Calculated properties

HSE06 hybrid DFT predicts that InAl₅N₅Sb (Cm, No. 8) has a theoretical band gap of 0.00 eV.
GGA-PBEsol gives Mg2GdNi9 (R-3m) a density of 7.885 g/cm³, a mean distance to the nearest neighbour of 2.475 Å, a lattice constant a of 4.789 Å, a lattice constant c of 23.35 Å and a mean distance from the Gd site to its 20 nearest neighbours of 3.027 Å.
HSE06 hybrid DFT gives InSb (indium antimonide) (Pmna, No. 53) (-1.5% uniaxial strain along [001]) a density of states within about 0.4 eV of the Fermi level of 0.440 states/eV per atom and a uniaxial stress, positive in tension of -0.946 GPa.
GGA-PBEsol predicts that FeNi₂Ga (P4/mmm, No. 123) (at 2.5 GPa) has an orbital moment of the most magnetic element of 0.085 μB.